Calculated properties

MgCN2 (magnesium cyanamide) [R-3m, no. 166], +0.5% uniaxial strain along [0001]
functional: HSE06
calculated E_gap: 5.1 eV